First-principles data

Q: What does r²SCAN+rVV10 give for Al(111) slab, initially bare, with Cl surface coverage of 4.8 atoms per square nanometre (0.83 nm² slab cell) (remark: a rebuilt layer, which a real surface needn't reach; from a provisional projection)?
A: The ICOHP_avg(Cl–Al) for introduced Cl bound to 1 Al (the highest of them more than 0.6 Å above that Cl) is -5.89 eV and the average ICOBI(Cl–Al) (added Cl bound to 1 Al, one or more of which sit over 0.6 Å above it) is 0.70.

Q: What does r²SCAN+rVV10 give for Cl/AlN(10-10) with 2.2 Cl atoms nm⁻² adsorbed on the originally clean surface (0.93 nm² slab cell) (remark: from a provisional projection)?
A: The mean Cl-Al ICOHP (added Cl bonded to 1 Al and 1 N) is -2.31 eV, the mean Cl-Al bond order ICOBI (added Cl bonded to 1 Al and 1 N) is 0.29, the mean Cl-N ICOHP (added Cl bonded to 1 Al and 1 N) is -6.55 eV and the mean Cl-N bond order ICOBI (added Cl bonded to 1 Al and 1 N) is 0.95.